Simulation summary

PtZrS₂Se₂, two-dimensional structure, ε_biax = -0.75% in plane
functional: DFT-LDA
effective mass of electrons: 0.40 m_e

ZrTiO4 (space group P-4m2)
functional: GGA-PBE
remark: doubtful
effective mass of electrons: 1.02 m_e

ordered CuIn₀.₅Ga₀.₅O₂ (space group P3̄m1)
functional: GGA-PBE
effective mass of electrons: 0.45 m_e

AlB₅P₆ (space group P6̄m2)
functional: PBE+D3(BJ)
effective mass of electrons: 0.43 m_e